At the HSE06 level, a complex of Hf replacing Al and a native O interstitial in sapphire (aluminum(III) oxide) (charge +2, spin 1/2, about C1 symmetry, nucleus: O with 1 O at 1.35 Å and 3 Al at 1.90 to 2.14 Å, 1.35 Å from the atom with the most spin) shows a net p spin on the atom (in its PAW sphere) of 0.114 electrons.